Computed values

1. intermetallic SrMg$_{6}$In$_{2}$ (P4/mmm, no. 123): PBEsol mean density of states in a window of roughly ±0.4 eV centred on E$_{F}$ 0.421 states/eV per atom, largest normal-mode wavenumber at the simulation cell's Brillouin-zone center 242.1 cm-1